| Formula | Case | Method | Remark | Result |
|---|---|---|---|---|
| dissociation of [TaO(C6H4O2)(OH)2(H2O)]⁻ into [TaO(C6H4O2)(OH)3]²⁻ and H⁺ in water | ligand, in any protonation state: catecholate | ωB97M-V/SMD//B3LYP-D4 with no outer waters and a literature proton hydration energy | this method missed its lab check; the method's mean absolute error on like measurements is 4.1 log units | acidity constant pK_a at 25 °C 10.1; ΔrG° at 25 °C 57.9 kJ mol⁻¹ |
| Ag(111)-supported Re5 cluster | most stable isomer lying flat on the surface | r²SCAN+rVV10 | the flat form isn't level | r_min(Re-Re) within the cluster 2.27 Å; min. distance to a surface silver atom 2.69 Å; total Bader charge of the cluster 0.41 e; Σm_Hirshfeld over the cluster atoms (spin only) 0.3 Bohr magnetons; metal–support adhesion energy of the whole cluster, with the free cluster held in its adsorbed shape (positive if bound) 8.29 eV |